DFT results

At the r2SCAN meta-GGA level, ScFe4Ga4Al4 (space group I4/mmm) shows a shear modulus G of 79 GPa and a Young's modulus E of 191 GPa.
According to r2SCAN+rVV10, ordered TiTe<sub>1.5</sub>S<sub>1.5</sub> (space group Pm, No. 6) has a shear modulus G of 19 GPa and a Young's modulus E of 49 GPa.
At the r2SCAN+rVV10 level, SrPd<sub>2</sub>Sn<sub>4</sub> (space group Cmcm, No. 63) shows a shear modulus G of 37 GPa and a Young's modulus E of 96 GPa.
At the r2SCAN+rVV10 level, Cd<sub>2</sub>GeTe<sub>4</sub> (space group I-4, No. 82) shows a shear modulus G of 16 GPa and a Young's modulus E of 41 GPa.
At the r2SCAN meta-GGA level, AgSc<sub>5</sub>S<sub>8</sub> (space group F-43m, No. 216) shows a shear modulus G of 23 GPa and a Young's modulus E of 64 GPa.
According to r2SCAN meta-GGA, HfZrP (space group Pnma) has a shear modulus G of 76 GPa and a Young's modulus E of 192 GPa.
According to r2SCAN+rVV10, digallium pentatelluride (space group I4/m, No. 87) has a shear modulus G of 21 GPa and a Young's modulus E of 49 GPa.
According to r2SCAN meta-GGA, S4N2 (space group P42nm) has a shear modulus G of 6 GPa and a Young's modulus E of 14 GPa.
According to r2SCAN meta-GGA, Y<sub>5</sub>Mg<sub>4</sub>Ru<sub>4</sub> (space group I4/m, No. 87) has a shear modulus G of 31 GPa and a Young's modulus E of 83 GPa.
At the r2SCAN+rVV10 level, CsCl-type CaTl shows a shear modulus G of 23 GPa and a Young's modulus E of 57 GPa.
At the r2SCAN meta-GGA level, Ni<sub>2</sub>AlGe<sub>3</sub> (space group P-4m2, No. 115) shows a shear modulus G of 53 GPa and a Young's modulus E of 140 GPa.
At the r2SCAN meta-GGA level, EuIr<sub>2</sub>Si<sub>2</sub> (space group I4/mmm, No. 139) shows a shear modulus G of 106 GPa and a Young's modulus E of 255 GPa.
At the r2SCAN meta-GGA level, Ta<sub>2</sub>Au (space group P4<sub>2</sub>/mnm, No. 136) shows a shear modulus G of 94 GPa and a Young's modulus E of 247 GPa.
According to r2SCAN meta-GGA, Hf<sub>2</sub>TaSi<sub>2</sub> (space group P4/mbm, No. 127) has a shear modulus G of 122 GPa and a Young's modulus E of 298 GPa.
At the r2SCAN meta-GGA level, ZrAl<sub>4</sub>C<sub>4</sub> (space group P-3m1, No. 164) shows a shear modulus G of 130.4 GPa and a Young's modulus E of 317 GPa.
At the r2SCAN meta-GGA level, Sc<sub>3</sub>As<sub>2</sub>Se (space group Immm, No. 71) shows a shear modulus G of 63 GPa and a Young's modulus E of 152 GPa.
At the r2SCAN+rVV10 level, CdZn4Te5 (space group P3m1) shows a shear modulus G of 21 GPa and a Young's modulus E of 56 GPa.
According to r2SCAN+rVV10, Li<sub>2</sub>CuSn<sub>2</sub> (space group I4<sub>1</sub>/amd, No. 141) has a shear modulus G of 34 GPa and a Young's modulus E of 84 GPa.
At the r2SCAN+rVV10 level, CaZnSn2As4 (space group I-4) shows a shear modulus G of 14 GPa and a Young's modulus E of 39 GPa.
According to r2SCAN meta-GGA, HfRuGa (space group P-62m, No. 189) has a shear modulus G of 58 GPa and a Young's modulus E of 158 GPa.
According to r2SCAN meta-GGA, RbMn<sub>6</sub>O<sub>12</sub> (space group P-1, No. 2) has a shear modulus G of 57 GPa and a Young's modulus E of 152 GPa.
At the r2SCAN meta-GGA level, ordered InSb<sub>0.875</sub>As<sub>0.125</sub> (space group F-43m, No. 216) shows a shear modulus G of 23 GPa and a Young's modulus E of 59 GPa.
According to r2SCAN meta-GGA, ordered In<sub>0.75</sub>Ga<sub>0.25</sub>P (space group P-43m, No. 215) has a shear modulus G of 38 GPa and a Young's modulus E of 98 GPa.
According to r2SCAN meta-GGA, Mo<sub>5</sub>B<sub>6</sub> (space group Cmmm, No. 65) has a shear modulus G of 204 GPa and a Young's modulus E of 505 GPa.